Simulation summary

At the PBEsol level, Bi2CdSrK2 [P-4m2, #115] shows a θD from the mean sound velocity of 138.0 K.
At the HISS level, Zr3GeO8 [P-43m, #215] shows a θD from the mean sound velocity of 642.4 K.
According to PBEsol, Y2Pt6Si [C2/m] has a θD from the mean sound velocity of 267.0 K.
According to PBEsol, Ti4N4SO [Cm, #8] has a θD from the mean sound velocity of 367.4 K.
According to PBEsol, MoV10 [C2/m, #12] has a θD from the mean sound velocity of 348.6 K.
According to HSE06, Cd3MgTeSe3 [R3m, #160] has a θD from the mean sound velocity of 191.3 K.
According to PBEsol, YBa2S3 [C2/m, #12] has a θD from the mean sound velocity of 301.2 K.
According to PET-MAD-S 1.6 (machine-learned potential), Rb2Ga2Se3S [P1] has a θD from the mean sound velocity of 154.8 K.
According to MACE-MPA-0 (machine-learned potential), Sr2ZnP2 [Ibam] has a θD from the mean sound velocity of 282.9 K.
According to r²SCAN, BaAg2Ge2 [Fmmm] has a θD from the mean sound velocity of 257.5 K.
According to HSE06, In4SiCS2 [I-42m, #121] has a θD from the mean sound velocity of 299.8 K.
According to PET-MAD-S 1.6 (machine-learned potential), ZnCd2Te3 [Cmc21] has a θD from the mean sound velocity of 171.5 K.